DFT results

Within transition-state theory on optB88-vdW//r²SCAN+rVV10, hexamethyldisilazane adsorbed on clean (100) surface of TiN (1.16 nm² surface unit cell) (remark: not checked against measurements) is found to have an activation energy for molecular desorption from the Arrhenius equation at 250 °C of 0.90 eV, a log10 of the rate constant for non-dissociative desorption in s⁻¹ at 150 °C of 7.9, a log10 of the rate constant for non-dissociative desorption in s⁻¹ at 250 °C of 10.0, a log10 of the rate constant for non-dissociative desorption in s⁻¹ at 350 °C of 11.4 and a log10 of the rate constant for non-dissociative desorption in s⁻¹ at 450 °C of 12.3.
Within harmonic transition-state theory on r²SCAN+rVV10//rev-vdW-DF2, *SiBr3Cl → *SiBr2Cl + *Br on t-WSi2(112) (tetragonal phase, Si-terminated) (remark: the same calculation in rev-vdW-DF2 missed its lab check on barriers) is found to have a 200 °C forward rate constant, log10(k/s⁻¹) of 8.0, a 300 °C forward rate constant, log10(k/s⁻¹) of 8.8, a 400 °C forward rate constant, log10(k/s⁻¹) of 9.3, a log10 of the reverse rate constant in s⁻¹ at 300 °C, per site at unit coverages of -7.2 and a log10 of the reaction probability per incident gas molecule at 300 °C of -3.9.
Within RPBE on rescaled rev-vdW-DF2 geometries, substitutional P at the Ti site 0.4 Å below the Si/Ti-terminated TiSi(210) surface (axes b < c < a) (remark: the same calculation in rev-vdW-DF2 missed its lab check on pure metals) is found to have an E_form(P_Ti) with respect to PH3(g) − 3/2 H2(g) and solid Ti of 1.93 eV and an energy change on moving the impurity to this site from an equivalent site 5.1 Å below the surface of -1.66 eV.
Within PW6B95-D3(BJ)//ωB97X-D3(BJ), the prereaction complex for the insertion NbCl5(g) + SiF2(g) → Nb(SiClF2)Cl4(g) (S = 0) (remark: not checked against measurements) is found to have a relative enthalpy at 298 K (vs. separated reactants) of -38.7 kJ mol⁻¹.
Within optB88-vdW//r²SCAN+rVV10, HfCl4 adsorbed on a full inhibitor layer of butylphosphonic acid (bound by BuPO3H2 + OH* → PC4H10O3* + H2O; 5.4 per nm²) on a-Al2O3 slab with 7.2 surface OH per nm² (1.11 nm² surface unit cell) (remark: not checked against measurements; one patch of a glass that a learned potential made; the reference layer relaxed to a lower form; the slab has a lower form) is found to have a non-dissociative adsorption energy (negative if bound) of -0.56 eV.
Within DD-PBE0, H_i in a-In-Ga-Zn-O (In:Ga:Zn = 1:3:2) (168-atom model no. 4) (remark: a learned potential made the glass; the activation energy is too high, to judge by measurements) is found to have a percolation barrier for migration, referenced to the deepest site, charge +1 of 1.32 eV.
N at the Σ17 (530)[001] symmetric tilt grain boundary in bcc Mo (interstitial, 1.15 solute atoms per nm²) was studied in DFT-r2SCAN, where its nearest-neighbor N-Mo distance (shortest) equals 2.03 Å, its net atomic charge of the N solute from Bader analysis equals -1.53 e and its change in grain boundary normal expansion with respect to the clean boundary equals 0.05 Å.
H2 adsorbed on a full inhibitor layer of trimethoxy(propyl)silane (bound by Si(nPr)(OMe)3 + H* → SiC5H13O2* + CH4O; 2.0 per nm²) on a-TiO2 slab with 4.1 surface OH per nm² (1.46 nm² surface unit cell) was studied in r²SCAN+rVV10 (remark: one patch of a glass that a learned potential made), where its change in the cell's dipole moment on adsorption (positive if its positive end points outward) equals 0.04 e Å, its zero-point correction to the adsorption energy, ΔE_ZPE equals 0.10 eV and its harmonic-limit adsorption entropy at 250 °C, 1 bar equals -99 J/(mol K).
The band of the symmetric N-H stretch of NH2 bonded to Si (4 modes per cell) at the reacting site before the step N-H* + MoO2Cl2 → N-MoO2Cl* + HCl on Si(100)-(2×1), with one NH2 and one H on each dimer, and every NH2 on the same side of the row (1.2 nm² cell) was studied in rev-vdW-DF2, where its harmonic band position averaged over modes with intensities as weights equals 3367 1/cm.
the gas-phase dissociation Rh(MeCp)⁺ → Rh + MeCp⁺ was studied in ωB97M-V//ωB97X-D3(BJ) (remark: not checked against measurements; a ground state's spin is unsure; an atom's spin-orbit lowering may be too small), where its D(0 K) equals 4.89 eV.
An O atom (bonded to 3 In and 1 Zn; 2.88 Å from the defect) at interstitial H (charge +1; as a hydroxyl; nearest metals Zn at 2.2 Å, In at 2.5 Å, In at 2.5 Å, Zn at 2.7 Å and In at 2.8 Å) in In-Zn-O in the amorphous phase (In:Zn at. ratio 5:1) was studied in DFT-r2SCAN (remark: such values missed their lab check; a learned potential made the glass), where its ¹⁷O quadrupole coupling constant (C_Q) equals 4.97 MHz and its EFG asymmetry parameter η equals 0.40.
Within r²SCAN with semicore states, a Ga atom (bonded to 5 O at 1.86 to 1.98 Å) in amorphous In-Ga-Zn-O (In:Ga:Zn = 1:4:1) (defect-free, melt-quenched sample 1) (remark: such values missed their lab check; a learned potential made the glass) is found to have a C_Q(⁷¹Ga) of -21.1 MHz.
the surface reaction CH3CCH* → CH3CC* + H* on the Si-terminated IrSi(011) surface (axes b < a < c) was studied in RPBE//rev-vdW-DF2, where its activation energy from the adsorbed reactant equals 1.29 eV and its apparent activation barrier, referenced to the gas-phase reactant equals -0.02 eV.
Within rev-vdW-DF2//r²SCAN+rVV10, SiF2 on amorphous HfO2 with 6.7 OH/nm² (molecular adsorption, coverage 0.84 nm⁻²) (remark: not checked against measurements; one small patch, and a learned potential made the glass) is found to have an E_ads (negative for stable adsorption) of -1.11 eV.
Within LAK on r²SCAN geometries, an O atom (bonded to 3 In; to 4 In without the defect; 3.29 Å from the defect) at an O vacancy holding two H (charge 0; as two H on metals; the missing O was bonded to 2 In and 2 Zn; nearest metals In at 2.0 Å, Zn at 2.2 Å, In at 2.3 Å, Zn at 2.5 Å and Zn at 3.5 Å) in low-density a-InGaZnO4 (ρ = 5.53 g/cm³) (remark: such values missed their lab check; a learned potential made the glass) is found to have a ¹⁷O quadrupole coupling constant (C_Q) of 3.97 MHz.
Vacancy-mediated migration of Zn in TiAlN2 (No. 141) (atomically ordered alloy, impurity substituting for nitrogen and paired with a vacant nitrogen site) was studied in optB86b-vdW on r²SCAN geometries (remark: the same calculation in r2SCAN missed its lab check; diffusion in real samples may be far faster), where its Q with thermal equilibrium vacancies (relative to N2) equals 6.44 eV.
Within HISS, a Si dangling bond (backed by two O and one Si) with added H near the interface of SiO2 on Si(110) (1.4 Å into the a-SiO2 from interface 1) (remark: one site in one model; a lower structure may be missing; the same calculation in HSE06 missed its lab check) is found to have a ΔE_pass (molecular H2 reference, EF at Si midgap, negative if exothermic) of -1.56 eV.
LuSi (No. 63) (0.2 at.% Si-rich) was studied in r²SCAN + dilute-defect thermodynamics (remark: this method missed its lab check on diffusion in compounds; a lower path may exist), where its apparent activation energy for a-axis diffusion by the Si vacancy mechanism at 300 °C, vacancy formation plus migration equals 7.74 eV, its Arrhenius activation energy of Da for the Si antisite-vacancy pair at 300 °C, including defect formation and migration equals 2.13 eV and its effective diffusion activation energy parallel to a at 300 °C, divacancy mechanism, including formation and migration terms equals 5.38 eV.
The reaction H* + H* → H2(g) (recombinative desorption) at the two atoms of one dimer (Si-H and Si-H) on H-covered Si0.75Ge0.25(001)-2×1, coherently strained to Si (−1.0% in-plane strain) (surface cell area 2.36 nm²) was studied in transition-state theory on r²SCAN+rVV10 (remark: this method missed its lab check on barriers; one random arrangement of the alloy), where its base-10 logarithm of the barrier-crossing rate constant in s⁻¹ at 400 °C equals -6.2, its base-10 logarithm of the barrier-crossing rate constant in s⁻¹ at 600 °C equals -1.7, its base-10 logarithm of the barrier-crossing rate constant in s⁻¹ at 800 °C equals 1.2 and its base-10 logarithm of the barrier-crossing rate constant in s⁻¹ at 1000 °C equals 3.1.
Within DFT-r2SCAN, S on O's site next to a vacancy of Si in alpha-quartz SiO2 (P3221) (charge -2) (remark: such values missed their lab check) is found to have a defect-induced change in the 1s binding energy of one oxygen atom 1.1 Å from the center of the defect (initial-state model, relative to the perfect crystal) of -2.73 eV, a defect-induced change in the 1s binding energy of one oxygen atom 1.8 Å from the center of the defect (initial-state model, relative to the perfect crystal) of -1.49 eV, a defect-induced change in the 1s binding energy of one oxygen atom 2.4 Å from the center of the defect (initial-state model, relative to the perfect crystal) of -5.01 eV, a defect-induced change in the 1s binding energy of one oxygen atom 2.9 Å from the center of the defect (initial-state model, relative to the perfect crystal) of -2.10 eV, a defect-induced change in the 1s binding energy of one oxygen atom 3.0 Å from the center of the defect (initial-state model, relative to the perfect crystal) of -2.12 eV and a defect-induced change in the 1s binding energy of one oxygen atom 3.2 Å from the center of the defect (initial-state model, relative to the perfect crystal) of -1.73 eV.
gaseous Mo(NH2)3 (name: triamidomolybdenum) was studied in ωB97M-V//ωB97X-D3(BJ), where its contribution of molybdenum 4d atomic orbitals to the molecular orbital that loses an electron on vertical ionization equals 70 %, its contribution of molybdenum 5s atomic orbitals to the molecular orbital that loses an electron on vertical ionization equals 21 %, its contribution of nitrogen 2p atomic orbitals to the molecular orbital that loses an electron on vertical ionization equals 6 % and its root-mean-square (RMS) radius of the orbital from which the electron is removed in vertical ionization equals 1.4 Å.
Within B3LYP-D4/C-PCM with no outer waters, aqueous [CrCl(OH)3(H2O)2]⁻ (octahedral, quartet) is found to have a r(O–H) for the most positive H of 0.971 Å, a zero-point energy of 231.1 kJ mol⁻¹ and a number of atoms directly bonded to the chromium atom of 6.
Within LAK on r²SCAN geometries, SnO2 (P42/mnm) with a substitutional niobium concentration of 1.1×10²¹ cm⁻³ (4.17% of the tin positions) (regularly spaced neutral dopants, constrained to the pristine r2SCAN cell, no SO coupling) (remark: not checked against measurements; dopant states pin the Fermi level, so the carrier count is an estimate) is found to have a mean energy of the lowest majority-spin Nb d level in the conduction band (above the valence band edge) of 2.64 eV, a bottom of the lowest majority-spin Nb d level in the conduction band (above the valence band edge) of 2.61 eV, a top of the lowest majority-spin Nb d level in the conduction band (above the valence band edge) of 2.65 eV, an occupancy f of the lowest Nb-d level in the CB (majority spin) of 89 % and a share on Nb of the lowest majority-spin Nb d level in the conduction band of 76 %.
The reaction NH2(surface) + HCl(g) → Cl(surface) + NH3(g) on β-Si3N4(0001) with 6.0 NH2 and 6.0 NH per nm², after Cl-for-NH2 exchange at 2.0 per nm² (surface unit cell of 1.50 nm²) was studied in rev-vdW-DF2//r²SCAN+rVV10 (remark: not checked against measurements), where its mean ΔE_rxn from zero up to this coverage equals -0.46 eV and its ΔEr averaged over the coverage interval starting at 0.7 nm⁻² and ending at this coverage equals -0.47 eV.
Within DFT-r2SCAN, O vacancy in monoclinic ZrO2(010) stack with TiN(001) electrodes and 5.5 extra O per nm² (2.0 Å from the outermost atomic plane of the electrode at interface 1, coordinated by 1 Ti and 2 Zr, 9.2×10¹³ cm⁻²) (remark: one site in one model; the defect moves or rebonds away from this site; includes another atom's leaving its site) is found to have a defect-induced gain in Bader electrons of the electrode of 1.09 and a minimum Ti–Zr separation across the vacancy of 3.68 Å.
electron-impact dissociative attachment of GeH3Br gas forming GeH3 and Br⁻ was studied in ωB97M-V//ωB97X-D3(BJ) (remark: not checked against measurements), where its reaction threshold energy from thermochemistry at 0 K equals 0.19 eV.
the reaction LaCl2(SH)(g) + e⁻ → LaCl2(g) + SH⁻(g) was studied in ωB97M-V//ωB97X-D3(BJ) (remark: not checked against measurements), where its reaction threshold energy from thermochemistry at 0 K equals 1.79 eV.
Within r²SCAN+rVV10 + spin-orbit coupling, Zr_Mo–V_S complex in free-standing monolayer 2H-MoS2 (remark: such values missed their lab check) is found to have a charge-state transition level (-/2-) referenced to the VBM of 1.66 eV, a charge-state transition level (-/2-) under the CBM of 0.07 eV and an ε(-1/-2) vs. vacuum of -4.46 eV.
Within DFT-r2SCAN, H interstitial near the interfaces of ZrO2 on SiO2 on Si(001) (6.5 Å from interface 1 into the Si, upper Si(001)–SiO2 interface, q = +1: bonded to 2 Si, q = -1: bonded to 1 Si) (remark: one site in one model; its depth differs with its charge; the same calculation in HSE06 missed its lab check) is found to have a +1/-1 trap level above the silicon valence band edge of 0.56 eV.
An O atom (bonded to 2 Ga and 1 Zn at 1.84 to 2.01 Å) in Ga-Zn-O in the amorphous phase (Ga:Zn at. ratio 2:1) (defect-free, melt-quenched sample 2) was studied in HSE06 on r²SCAN geometries (remark: such values missed their lab check; a learned potential made the glass), where its ¹⁷O quadrupole coupling constant (C_Q) equals 5.60 MHz.
The reaction C=C + H2O → C(OH)-CH of one molecule with one C=C bond in amorphous carbon hydrogenated to 36 at.% H (model composition C96H54) (at one 1.37 Å bond picked for a low product, with the attacked C bonded to 1 H and 2 C, and the double bond's other C to 3 C at angles of 108° and 127° to the bond, with the molecule beside it, before it reacts) was studied in r²SCAN+rVV10 (remark: the glass is a bond-switching model), where its distance from the attacked C to the double bond's other C equals 1.37 Å, its internuclear distance r between the attacked carbon and the oxygen of the attacking molecule equals 3.76 Å, its distance between the attacking molecule's oxygen and the transferring hydrogen equals 0.97 Å and its distance from the double bond's other C to the transferred H equals 5.52 Å.
BuPO3H2 adsorbed on bare monoclinic WO3(001) (molecular adsorption, coverage 0.92 nm⁻²) was studied in r²SCAN+rVV10 (remark: not checked against measurements), where its E_ads (negative for stable adsorption) equals -2.48 eV.